Relaxed structures from a DFT study of these cases:
- a layer of atomic O on the Ir(111) surface; 15.5 O atoms/nm²
- subsurface interstitial O under the Ir(111) surface
- inward diffusion of O at the Ir(111) surface
- outward diffusion of O at the Ir(111) surface
- the transition state for diffusion of O into the Ir(111) surface

They can include metastable forms, forms that only their symmetry keeps from distorting, and reference structures, such as a clean host or a free molecule. Many lattices were held, and may come from another functional. Learned potentials proposed many of the starting structures, and made any amorphous part.

A slab (54 Ir and 9 O atoms), relaxed in rev-vdW-DF2 with the first 18 atoms held:
63
Lattice="8.1915 0 0 -4.0958 7.0941 0 0 0 24.6" pbc="T T F"
Ir 1.365 0.788 5.5
Ir 4.096 0.788 5.5
Ir 6.826 0.788 5.5
Ir 0 3.153 5.5
Ir 2.731 3.153 5.5
Ir 5.461 3.153 5.5
Ir -1.365 5.518 5.5
Ir 1.365 5.518 5.5
Ir 4.096 5.518 5.5
Ir 0 0 7.73
Ir 2.731 0 7.73
Ir 5.461 0 7.73
Ir -1.365 2.365 7.73
Ir 1.365 2.365 7.73
Ir 4.096 2.365 7.73
Ir -2.73 4.729 7.73
Ir 0 4.729 7.73
Ir 2.73 4.729 7.73
Ir 0 1.577 9.935
Ir 2.73 1.577 9.935
Ir 5.461 1.577 9.935
Ir -1.365 3.942 9.935
Ir 1.365 3.942 9.935
Ir 4.096 3.942 9.935
Ir -2.731 6.306 9.935
Ir 0 6.306 9.935
Ir 2.73 6.306 9.935
Ir 1.365 0.79 12.164
Ir 4.095 0.789 12.164
Ir 6.826 0.789 12.164
Ir -0.001 3.154 12.164
Ir 2.73 3.154 12.164
Ir 5.46 3.154 12.164
Ir -1.366 5.519 12.164
Ir 1.365 5.519 12.164
Ir 4.095 5.519 12.164
Ir -0.001 0.001 14.398
Ir 2.729 0.001 14.398
Ir 5.46 0.001 14.398
Ir -1.366 2.366 14.398
Ir 1.364 2.366 14.398
Ir 4.094 2.366 14.398
Ir -2.732 4.731 14.398
Ir -0.001 4.731 14.398
Ir 2.729 4.731 14.398
Ir -0.001 1.578 16.645
Ir 2.729 1.578 16.645
Ir 5.46 1.579 16.645
Ir -1.367 3.943 16.645
Ir 1.364 3.943 16.645
Ir 4.094 3.943 16.645
Ir -2.732 6.308 16.645
Ir -0.002 6.308 16.645
Ir 2.729 6.307 16.645
O 1.364 0.79 17.928
O 4.095 0.789 17.927
O 6.825 0.79 17.927
O -0.001 3.154 17.927
O 2.729 3.155 17.927
O 5.459 3.155 17.928
O -1.367 5.519 17.927
O 1.363 5.52 17.928
O 4.094 5.519 17.927

A slab (54 Ir and 9 O atoms), relaxed in rev-vdW-DF2 with the first 18 atoms held:
63
Lattice="8.1915 0 0 -4.0958 7.0941 0 0 0 24.6" pbc="T T F"
Ir 1.365 0.788 5.5
Ir 4.096 0.788 5.5
Ir 6.826 0.788 5.5
Ir 0 3.153 5.5
Ir 2.731 3.153 5.5
Ir 5.461 3.153 5.5
Ir -1.365 5.518 5.5
Ir 1.365 5.518 5.5
Ir 4.096 5.518 5.5
Ir 0 0 7.73
Ir 2.731 0 7.73
Ir 5.461 0 7.73
Ir -1.365 2.365 7.73
Ir 1.365 2.365 7.73
Ir 4.096 2.365 7.73
Ir -2.73 4.729 7.73
Ir 0 4.729 7.73
Ir 2.73 4.729 7.73
Ir 0.002 1.577 9.936
Ir 2.731 1.577 9.929
Ir 5.463 1.572 9.928
Ir -1.36 3.942 9.928
Ir 1.366 3.941 9.928
Ir 4.092 3.939 9.933
Ir -2.727 6.309 9.929
Ir 2.728 6.309 9.928
Ir 0.003 6.307 9.968
Ir 5.46 3.156 12.141
Ir 4.098 5.514 12.141
Ir 1.369 0.785 12.159
Ir 4.098 0.792 12.168
Ir 6.827 0.788 12.161
Ir 0 3.157 12.158
Ir 2.733 3.154 12.206
Ir -1.371 5.514 12.17
Ir 1.37 5.516 12.168
Ir 2.729 0.003 14.431
Ir 5.468 0.003 14.413
Ir 1.376 2.37 14.396
Ir 4.097 2.392 14.391
Ir 6.819 2.364 14.389
Ir 0.002 4.725 14.43
Ir 2.755 4.716 14.391
Ir 5.446 4.72 14.372
Ir 4.093 7.087 14.391
Ir -0.085 1.531 16.612
Ir 5.451 1.633 16.583
Ir 2.817 1.665 16.619
Ir -1.474 3.949 16.595
Ir 1.486 3.971 16.621
Ir -2.775 6.2 16.594
Ir 0.019 6.316 16.631
Ir 2.778 6.269 16.583
O 1.308 0.777 17.819
O -0.035 3.108 17.827
O 4.164 0.822 17.917
O -1.387 5.502 17.891
O 1.432 5.56 17.917
O 5.487 3.121 18.032
O 2.732 3.152 18.031
O 4.083 5.553 18.031
Ir 4.119 3.953 19.117
O 4.149 3.97 20.833

A slab (54 Ir and 9 O atoms), relaxed in rev-vdW-DF2 with the first 18 atoms held:
63
Lattice="8.1915 0 0 -4.0958 7.0941 0 0 0 24.6" pbc="T T F"
Ir 1.365 0.788 5.5
Ir 4.096 0.788 5.5
Ir 6.826 0.788 5.5
Ir 0 3.153 5.5
Ir 2.731 3.153 5.5
Ir 5.461 3.153 5.5
Ir -1.365 5.518 5.5
Ir 1.365 5.518 5.5
Ir 4.096 5.518 5.5
Ir 0 0 7.73
Ir 2.731 0 7.73
Ir 5.461 0 7.73
Ir -1.365 2.365 7.73
Ir 1.365 2.365 7.73
Ir 4.096 2.365 7.73
Ir -2.73 4.729 7.73
Ir 0 4.729 7.73
Ir 2.73 4.729 7.73
Ir -0.003 1.564 9.935
Ir 2.732 1.583 9.945
Ir 5.458 1.579 9.94
Ir -1.368 3.942 9.929
Ir 1.37 3.938 9.925
Ir 4.091 3.937 9.944
Ir -2.745 6.315 9.943
Ir -0.002 6.309 9.929
Ir 2.739 6.315 9.935
Ir -0.002 3.119 12.116
Ir -1.397 5.536 12.128
Ir 1.394 5.537 12.117
Ir 1.371 0.787 12.189
Ir 4.096 0.787 12.175
Ir 6.819 0.793 12.198
Ir 2.733 3.151 12.224
Ir 5.463 3.155 12.175
Ir 4.099 5.513 12.189
Ir 0.014 4.722 14.106
Ir 8.185 0.004 14.444
Ir 1.375 2.374 14.424
Ir 4.091 2.368 14.397
Ir 2.728 4.717 14.425
Ir 2.736 0.001 14.477
Ir 5.46 0.001 14.454
Ir -1.366 2.367 14.453
Ir -2.728 4.725 14.477
O 0.039 4.709 16.042
Ir -0.044 1.544 16.679
Ir 5.512 1.549 16.673
Ir 2.749 1.606 16.737
Ir 4.082 3.912 16.74
Ir -2.77 6.33 16.678
Ir 2.738 6.363 16.679
Ir -1.503 3.842 16.88
Ir 0.017 6.478 16.879
Ir 1.514 3.859 17.038
O 1.307 0.795 17.994
O -1.409 5.545 17.984
O 4.062 5.568 17.995
O 4.176 0.905 18.082
O 5.403 3.027 18.083
O -0.06 3.05 18.062
O 1.424 5.625 18.063
O 2.878 3.071 18.159

A slab (54 Ir and 9 O atoms), relaxed in rev-vdW-DF2 with the first 18 atoms held:
63
Lattice="8.1915 0 0 -4.0958 7.0941 0 0 0 24.6" pbc="T T F"
Ir 1.365 0.788 5.5
Ir 4.096 0.788 5.5
Ir 6.826 0.788 5.5
Ir 0 3.153 5.5
Ir 2.731 3.153 5.5
Ir 5.461 3.153 5.5
Ir -1.365 5.518 5.5
Ir 1.365 5.518 5.5
Ir 4.096 5.518 5.5
Ir 0 0 7.73
Ir 2.731 0 7.73
Ir 5.461 0 7.73
Ir -1.365 2.365 7.73
Ir 1.365 2.365 7.73
Ir 4.096 2.365 7.73
Ir -2.73 4.729 7.73
Ir 0 4.729 7.73
Ir 2.73 4.729 7.73
Ir 0.004 1.575 9.938
Ir 2.731 1.581 9.938
Ir 5.465 1.569 9.939
Ir -1.362 3.94 9.944
Ir 1.369 3.938 9.94
Ir 4.093 3.937 9.923
Ir -2.72 6.309 9.921
Ir 0.014 6.316 9.948
Ir 2.729 6.315 9.93
Ir 5.455 3.121 12.137
Ir 4.091 5.536 12.105
Ir 1.368 0.779 12.157
Ir 4.083 0.784 12.192
Ir 6.83 0.791 12.195
Ir 0.007 3.141 12.178
Ir 2.731 3.144 12.215
Ir -1.343 5.523 12.156
Ir 1.362 5.52 12.158
Ir 5.404 4.707 14.165
Ir 2.736 4.743 14.347
Ir -0.003 0.007 14.427
Ir 4.07 2.35 14.435
Ir 1.371 2.374 14.399
Ir -0.034 4.735 14.397
Ir 5.448 0.003 14.453
Ir -1.372 2.376 14.46
Ir -1.388 7.09 14.501
O 5.304 4.634 16.129
Ir -0.017 1.57 16.647
Ir 1.545 3.976 16.563
Ir 0.045 6.236 16.65
Ir 2.749 6.359 16.649
Ir 5.511 1.572 16.705
Ir -1.201 3.847 16.844
Ir 2.696 1.631 16.914
Ir -2.782 6.45 16.891
Ir 3.984 3.726 17.407
O 0.247 3.119 17.941
O 4.208 0.679 17.955
O -1.333 5.521 17.982
O 1.457 5.5 17.951
O 1.22 0.869 18.108
O 4.019 5.621 18.118
O 5.752 2.954 18.185
O 2.942 2.694 18.604

A slab (54 Ir and 9 O atoms), relaxed in rev-vdW-DF2 with the first 18 atoms held:
63
Lattice="8.1915 0 0 -4.0958 7.0941 0 0 0 24.6" pbc="T T F"
Ir 1.365 0.788 5.5
Ir 4.096 0.788 5.5
Ir 6.826 0.788 5.5
Ir 0 3.153 5.5
Ir 2.731 3.153 5.5
Ir 5.461 3.153 5.5
Ir -1.365 5.518 5.5
Ir 1.365 5.518 5.5
Ir 4.096 5.518 5.5
Ir 0 0 7.73
Ir 2.731 0 7.73
Ir 5.461 0 7.73
Ir -1.365 2.365 7.73
Ir 1.365 2.365 7.73
Ir 4.096 2.365 7.73
Ir -2.73 4.729 7.73
Ir 0 4.729 7.73
Ir 2.73 4.729 7.73
Ir -0.013 1.582 9.908
Ir 2.73 1.581 9.945
Ir 5.474 1.582 9.907
Ir -1.365 3.924 9.913
Ir 1.374 3.942 9.948
Ir 4.087 3.941 9.948
Ir 2.73 6.3 9.948
Ir -2.728 6.306 9.951
Ir -0.002 6.306 9.951
Ir 1.183 0.895 12.103
Ir 4.278 0.895 12.103
Ir -1.366 5.304 12.111
Ir 6.826 0.761 12.224
Ir 2.731 3.143 12.242
Ir 0.017 3.165 12.209
Ir 5.444 3.165 12.21
Ir 1.358 5.523 12.192
Ir 4.103 5.523 12.192
O 2.73 0 12.878
Ir 2.731 4.722 14.429
Ir 5.465 0.003 14.482
Ir 8.188 0.003 14.481
Ir 1.375 2.37 14.459
Ir 4.086 2.369 14.459
Ir 6.826 2.358 14.47
Ir -2.731 4.728 14.493
Ir 0.001 4.73 14.494
Ir 2.73 0.008 14.84
Ir -0.052 1.554 16.692
Ir 5.513 1.552 16.693
Ir -1.364 3.908 16.702
Ir 2.731 6.37 16.731
Ir 1.395 3.948 16.808
Ir 4.065 3.95 16.807
Ir -2.816 6.288 16.798
Ir 0.083 6.291 16.8
Ir 2.733 1.636 16.859
O 1.275 0.8 18.043
O 4.188 0.801 18.049
O -0.035 3.097 18.018
O 5.495 3.099 18.014
O -1.366 5.498 17.976
O 2.731 3.213 18.135
O 1.46 5.555 18.099
O 4.001 5.556 18.102

A slab (54 Ir and 9 O atoms), relaxed in rev-vdW-DF2 with the first 18 atoms held:
63
Lattice="8.1915 0 0 -4.0958 7.0941 0 0 0 24.6" pbc="T T F"
Ir 1.365 0.788 5.5
Ir 4.096 0.788 5.5
Ir 6.826 0.788 5.5
Ir 0 3.153 5.5
Ir 2.731 3.153 5.5
Ir 5.461 3.153 5.5
Ir -1.365 5.518 5.5
Ir 1.365 5.518 5.5
Ir 4.096 5.518 5.5
Ir 0 0 7.73
Ir 2.731 0 7.73
Ir 5.461 0 7.73
Ir -1.365 2.365 7.73
Ir 1.365 2.365 7.73
Ir 4.096 2.365 7.73
Ir -2.73 4.729 7.73
Ir 0 4.729 7.73
Ir 2.73 4.729 7.73
Ir -0.005 1.578 9.944
Ir 2.731 1.566 9.914
Ir 5.466 1.578 9.945
Ir -1.365 3.935 9.949
Ir 1.369 3.941 9.946
Ir 4.092 3.941 9.946
Ir -2.719 6.312 9.913
Ir -0.012 6.311 9.913
Ir 2.731 6.305 9.947
Ir 2.731 2.931 12.131
Ir 1.188 5.612 12.105
Ir 4.274 5.612 12.105
Ir 1.341 0.787 12.208
Ir 4.121 0.787 12.208
Ir 6.827 0.778 12.204
Ir 0.006 3.155 12.189
Ir 5.455 3.155 12.189
Ir -1.365 5.494 12.217
O 2.731 4.723 12.905
Ir -1.364 2.367 14.44
Ir 1.385 2.375 14.43
Ir 4.079 2.375 14.431
Ir -0.007 0.011 14.482
Ir 2.732 0.005 14.492
Ir 5.47 0.012 14.482
Ir -2.726 4.733 14.492
Ir -0.002 4.733 14.491
Ir 2.732 4.76 14.858
Ir -0.058 1.584 16.711
Ir 2.732 1.602 16.736
Ir 5.522 1.584 16.711
Ir -2.755 6.321 16.704
Ir 0.029 6.32 16.704
Ir -1.363 3.901 16.755
Ir 2.732 6.454 16.819
Ir 1.333 3.915 16.87
Ir 4.133 3.915 16.87
O 1.311 0.808 17.987
O 4.153 0.807 17.988
O -1.363 5.529 17.958
O -0.077 3.072 18.103
O 2.732 3.124 18.087
O 5.541 3.072 18.104
O 1.375 5.604 18.06
O 4.09 5.604 18.059

A slab (54 Ir and 9 O atoms), relaxed in rev-vdW-DF2 with the first 18 atoms held:
63
Lattice="8.1915 0 0 -4.0958 7.0941 0 0 0 24.6" pbc="T T F"
Ir 1.365 0.788 5.5
Ir 4.096 0.788 5.5
Ir 6.826 0.788 5.5
Ir 0 3.153 5.5
Ir 2.731 3.153 5.5
Ir 5.461 3.153 5.5
Ir -1.365 5.518 5.5
Ir 1.365 5.518 5.5
Ir 4.096 5.518 5.5
Ir 0 0 7.73
Ir 2.731 0 7.73
Ir 5.461 0 7.73
Ir -1.365 2.365 7.73
Ir 1.365 2.365 7.73
Ir 4.096 2.365 7.73
Ir -2.73 4.729 7.73
Ir 0 4.729 7.73
Ir 2.73 4.729 7.73
Ir 0.035 1.597 9.913
Ir 2.731 1.582 9.941
Ir 5.426 1.597 9.913
Ir 1.37 3.938 9.941
Ir 4.091 3.938 9.941
Ir 2.731 6.265 9.913
Ir -1.365 3.943 9.955
Ir -2.729 6.305 9.955
Ir -0.001 6.305 9.955
Ir 6.826 0.788 11.903
Ir 1.364 0.779 12.194
Ir 4.097 0.779 12.195
Ir -0.008 3.156 12.195
Ir 5.469 3.156 12.195
Ir -1.365 5.517 12.194
Ir 1.358 5.522 12.194
Ir 4.103 5.522 12.195
Ir 2.731 3.152 12.262
O 6.827 0.787 13.845
Ir 2.731 0.02 14.485
Ir 1.349 2.354 14.452
Ir 4.113 2.354 14.452
Ir 0.018 4.719 14.486
Ir 2.731 4.748 14.451
Ir 5.444 4.718 14.485
Ir -1.364 2.585 14.58
Ir -3.904 6.982 14.58
Ir 1.174 6.983 14.58
Ir -0.06 1.54 16.73
Ir 5.523 1.54 16.73
Ir 2.731 6.375 16.73
Ir 2.731 1.603 16.759
Ir 1.391 3.926 16.759
Ir 4.072 3.925 16.759
Ir -1.365 3.988 16.782
Ir -2.689 6.282 16.781
Ir -0.04 6.281 16.781
O 1.315 0.785 18.019
O 4.146 0.785 18.019
O -0.026 3.11 18.018
O 5.489 3.109 18.019
O 1.389 5.561 18.019
O 4.073 5.561 18.018
O 2.732 3.151 18.055
O -1.364 5.517 18.183

A slab (54 Ir and 9 O atoms), relaxed in rev-vdW-DF2 with the first 18 atoms held:
63
Lattice="8.1915 0 0 -4.0958 7.0941 0 0 0 24.6" pbc="T T F"
Ir 1.365 0.788 5.5
Ir 4.096 0.788 5.5
Ir 6.826 0.788 5.5
Ir 0 3.153 5.5
Ir 2.731 3.153 5.5
Ir 5.461 3.153 5.5
Ir -1.365 5.518 5.5
Ir 1.365 5.518 5.5
Ir 4.096 5.518 5.5
Ir 0 0 7.73
Ir 2.731 0 7.73
Ir 5.461 0 7.73
Ir -1.365 2.365 7.73
Ir 1.365 2.365 7.73
Ir 4.096 2.365 7.73
Ir -2.73 4.729 7.73
Ir 0 4.729 7.73
Ir 2.73 4.729 7.73
Ir -0.002 1.572 9.939
Ir 5.465 1.573 9.936
Ir -1.362 3.914 9.909
Ir 1.37 3.942 9.936
Ir 4.089 3.942 9.947
Ir -2.757 6.324 9.926
Ir 0.022 6.325 9.917
Ir 2.727 1.582 9.95
Ir 2.734 6.311 9.964
Ir -1.364 5.508 11.94
Ir 1.366 0.793 12.209
Ir 4.089 0.782 12.184
Ir 6.831 0.801 12.222
Ir 0.003 3.174 12.172
Ir 2.73 3.165 12.198
Ir 5.471 3.169 12.179
Ir 1.354 5.511 12.178
Ir 4.105 5.526 12.203
O -1.366 5.469 13.916
Ir 4.117 2.343 14.343
Ir 1.306 2.334 14.432
Ir 2.732 4.749 14.404
Ir -1.361 2.382 14.468
Ir -4.079 7.08 14.531
Ir 1.358 7.075 14.454
Ir 2.728 0.229 14.613
Ir 5.271 4.568 14.645
Ir 0.195 4.586 14.662
Ir 5.475 1.64 16.592
Ir 2.778 1.868 16.647
Ir -2.684 6.161 16.693
Ir -0.028 6.25 16.718
Ir 2.683 6.424 16.699
Ir -0.185 1.641 16.767
Ir 4.034 4.095 16.887
Ir 1.248 4.012 16.963
O 1.45 0.82 17.672
O 4.072 0.87 17.849
O 5.473 3.134 17.973
O -1.307 5.479 18.11
O 1.37 5.676 18.093
O 4.062 5.73 18.061
O 2.674 3.22 18.186
Ir -0.881 3.6 18.331
O -0.44 1.838 18.764

A slab (54 Ir and 9 O atoms), relaxed in rev-vdW-DF2 with the first 18 atoms held:
63
Lattice="8.1915 0 0 -4.0958 7.0941 0 0 0 24.6" pbc="T T F"
Ir 1.365 0.788 5.5
Ir 4.096 0.788 5.5
Ir 6.826 0.788 5.5
Ir 0 3.153 5.5
Ir 2.731 3.153 5.5
Ir 5.461 3.153 5.5
Ir -1.365 5.518 5.5
Ir 1.365 5.518 5.5
Ir 4.096 5.518 5.5
Ir 0 0 7.73
Ir 2.731 0 7.73
Ir 5.461 0 7.73
Ir -1.365 2.365 7.73
Ir 1.365 2.365 7.73
Ir 4.096 2.365 7.73
Ir -2.73 4.729 7.73
Ir 0 4.729 7.73
Ir 2.73 4.729 7.73
Ir -0.006 1.573 9.936
Ir 2.727 1.579 9.934
Ir 5.465 1.572 9.933
Ir -1.363 3.943 9.94
Ir 1.369 3.939 9.931
Ir 4.089 3.943 9.946
Ir -2.74 6.303 9.944
Ir 0.004 6.307 9.933
Ir 2.729 6.307 9.914
Ir 4.087 0.789 12.15
Ir 1.37 0.792 12.168
Ir 6.83 0.794 12.166
Ir 2.726 3.137 12.2
Ir -0.001 3.157 12.153
Ir 5.476 3.152 12.161
Ir -1.364 5.511 12.159
Ir 1.352 5.511 12.152
Ir 4.098 5.528 12.171
Ir 0.016 0.014 14.432
Ir 2.73 0.008 14.425
Ir 6.841 2.241 14.425
Ir 4.099 2.371 14.374
Ir 2.728 4.722 14.35
Ir 0.098 4.779 14.419
Ir 5.36 4.775 14.389
Ir 1.378 7.083 14.369
Ir 1.359 2.369 14.461
O -1.379 3.939 15.48
Ir 5.498 1.519 16.589
Ir -2.737 6.204 16.609
Ir -0.008 6.32 16.637
Ir 2.721 6.346 16.64
Ir 2.817 1.654 16.664
Ir 1.275 3.945 16.748
Ir 4.052 4.005 16.657
Ir -0.126 1.54 16.805
O 1.469 0.733 17.803
O 5.512 3.125 17.811
O -1.311 5.448 17.928
O 4.157 0.803 17.957
O 2.69 3.165 17.99
O 1.364 5.577 17.956
O 4.064 5.578 17.954
Ir -0.857 3.59 18.199
O -0.385 1.888 18.786

A slab (54 Ir and 9 O atoms), relaxed in rev-vdW-DF2 with the first 18 atoms held:
63
Lattice="8.1915 0 0 -4.0958 7.0941 0 0 0 24.6" pbc="T T F"
Ir 1.365 0.788 5.5
Ir 4.096 0.788 5.5
Ir 6.826 0.788 5.5
Ir 0 3.153 5.5
Ir 2.731 3.153 5.5
Ir 5.461 3.153 5.5
Ir -1.365 5.518 5.5
Ir 1.365 5.518 5.5
Ir 4.096 5.518 5.5
Ir 0 0 7.73
Ir 2.731 0 7.73
Ir 5.461 0 7.73
Ir -1.365 2.365 7.73
Ir 1.365 2.365 7.73
Ir 4.096 2.365 7.73
Ir -2.73 4.729 7.73
Ir 0 4.729 7.73
Ir 2.73 4.729 7.73
Ir -0.003 1.575 9.942
Ir 5.463 1.575 9.942
Ir -1.365 3.903 9.917
Ir -2.763 6.324 9.917
Ir 0.032 6.324 9.917
Ir 2.73 6.308 9.942
Ir 2.731 1.582 9.952
Ir 1.37 3.938 9.952
Ir 4.091 3.938 9.951
Ir -1.366 5.517 11.923
Ir 1.371 0.783 12.193
Ir 4.09 0.783 12.193
Ir 6.826 0.787 12.216
Ir -0.001 3.158 12.193
Ir 2.73 3.152 12.218
Ir 5.461 3.158 12.193
Ir 1.359 5.513 12.193
Ir 4.102 5.514 12.193
O -1.366 5.515 13.886
Ir 1.361 2.361 14.434
Ir 4.099 2.361 14.432
Ir 2.73 4.732 14.432
Ir -1.365 2.377 14.468
Ir -4.085 7.085 14.47
Ir 1.353 7.085 14.468
Ir 2.731 0.231 14.592
Ir 0.203 4.611 14.591
Ir 5.259 4.611 14.593
Ir -0.059 1.536 16.699
Ir 5.522 1.539 16.698
Ir -2.737 6.308 16.749
Ir 2.726 6.374 16.699
Ir 2.734 1.639 16.81
Ir -1.364 3.929 16.751
Ir 1.416 3.903 16.816
Ir 4.034 3.912 16.809
Ir 0.007 6.31 16.752
O 1.299 0.802 18.019
O 4.168 0.805 18.024
O -0.023 3.076 18.023
O 5.476 3.085 18.017
O -1.366 5.516 18.015
O 1.414 5.567 18.023
O 4.045 5.571 18.019
O 2.728 3.151 18.21

A slab (54 Ir and 9 O atoms), relaxed in rev-vdW-DF2 with the first 18 atoms held:
63
Lattice="8.1915 0 0 -4.0958 7.0941 0 0 0 24.6" pbc="T T F"
Ir 1.365 0.788 5.5
Ir 4.096 0.788 5.5
Ir 6.826 0.788 5.5
Ir 0 3.153 5.5
Ir 2.731 3.153 5.5
Ir 5.461 3.153 5.5
Ir -1.365 5.518 5.5
Ir 1.365 5.518 5.5
Ir 4.096 5.518 5.5
Ir 0 0 7.73
Ir 2.731 0 7.73
Ir 5.461 0 7.73
Ir -1.365 2.365 7.73
Ir 1.365 2.365 7.73
Ir 4.096 2.365 7.73
Ir -2.73 4.729 7.73
Ir 0 4.729 7.73
Ir 2.73 4.729 7.73
Ir -0.006 1.57 9.93
Ir 2.735 1.578 9.929
Ir -1.365 3.939 9.928
Ir 1.37 3.94 9.928
Ir 4.091 3.94 9.93
Ir -2.729 6.307 9.927
Ir 0.012 6.304 9.934
Ir 5.455 1.572 9.962
Ir 2.735 6.306 9.95
Ir 1.342 0.768 12.134
Ir -0.018 3.138 12.137
Ir -1.372 5.512 12.125
Ir 4.094 0.772 12.168
Ir 6.807 0.785 12.19
Ir 2.75 3.166 12.184
Ir 5.464 3.192 12.172
Ir 1.393 5.52 12.155
Ir 4.143 5.51 12.171
Ir 4.052 2.319 14.335
Ir 0.078 4.687 14.267
Ir 2.647 0.133 14.384
Ir 8.152 0.055 14.412
Ir 1.353 2.384 14.358
Ir 6.773 2.369 14.411
Ir 2.774 4.77 14.406
Ir 1.332 7.07 14.539
O -1.686 5.312 15.067
Ir 5.071 4.146 15.694
Ir 1.286 3.883 16.547
Ir -0.042 1.579 16.617
Ir -0.437 6.093 16.584
Ir 5.533 1.627 16.654
Ir 2.725 1.659 16.721
Ir 2.85 6.367 16.654
O 1.232 5.586 17.61
O 4.163 0.584 17.667
Ir -1.396 3.793 17.667
Ir -2.906 5.869 17.72
Ir 3.582 3.937 17.803
O 1.269 0.715 17.911
O 0.312 2.968 18.145
O 5.397 2.694 18.436
O 2.823 2.467 18.63
O -1.149 5.531 18.581
O 3.506 5.826 18.572

A slab (54 Ir and 9 O atoms), relaxed in rev-vdW-DF2 with the first 18 atoms held:
63
Lattice="8.1915 0 0 -4.0958 7.0941 0 0 0 24.6" pbc="T T F"
Ir 1.365 0.788 5.5
Ir 4.096 0.788 5.5
Ir 6.826 0.788 5.5
Ir 0 3.153 5.5
Ir 2.731 3.153 5.5
Ir 5.461 3.153 5.5
Ir -1.365 5.518 5.5
Ir 1.365 5.518 5.5
Ir 4.096 5.518 5.5
Ir 0 0 7.73
Ir 2.731 0 7.73
Ir 5.461 0 7.73
Ir -1.365 2.365 7.73
Ir 1.365 2.365 7.73
Ir 4.096 2.365 7.73
Ir -2.73 4.729 7.73
Ir 0 4.729 7.73
Ir 2.73 4.729 7.73
Ir -0.002 1.571 9.938
Ir 2.731 1.581 9.94
Ir 5.459 1.573 9.931
Ir -1.367 3.942 9.925
Ir 1.372 3.939 9.931
Ir 4.088 3.939 9.937
Ir -2.734 6.317 9.939
Ir 0.01 6.308 9.927
Ir 2.74 6.314 9.948
Ir -0.008 3.13 12.135
Ir -1.373 5.53 12.128
Ir 1.368 0.791 12.187
Ir 4.098 0.787 12.161
Ir 6.814 0.785 12.185
Ir 2.731 3.153 12.217
Ir 5.466 3.151 12.159
Ir 1.368 5.522 12.161
Ir 4.097 5.52 12.162
Ir -0.053 4.68 14.209
Ir 2.733 0.001 14.436
Ir 8.181 0.01 14.448
Ir 6.814 2.334 14.423
Ir 1.383 2.38 14.432
Ir 4.118 2.374 14.389
Ir -2.729 4.731 14.359
Ir 2.703 4.732 14.394
Ir 1.347 7.071 14.467
O -0.156 4.534 16.194
Ir 4.332 3.945 16.6
Ir -2.715 6.251 16.612
Ir 2.772 6.342 16.646
Ir 5.55 1.545 16.708
Ir -0.046 1.581 16.688
Ir 2.819 1.642 16.661
Ir -0.081 6.399 16.846
Ir 1.607 3.887 16.914
Ir -1.48 3.617 17.6
O 1.399 0.762 17.863
O 4.121 5.522 17.926
O 4.097 0.852 18.009
O 3.08 3.147 18.005
O 1.413 5.625 17.992
O -1.46 5.506 18.116
O 0.346 2.975 18.194
O 5.967 2.248 18.614
